Simulation summary

tetragonal CsGaF4 in P4/mmm
functional: r²SCAN, of the electrons alone, at long wavelengths
real part of the refractive index: 1.505
optical birefringence: 0.014

orthorhombic SeO2 in Pmc21
functional: r²SCAN, of the electrons alone, at long wavelengths
real part of the refractive index: 1.812
optical birefringence: 0.324
measured: SeO2 (P42/mbc): refractive index = 1.76 (at 589 nm), size of the birefringence = 0.03 (at 589 nm)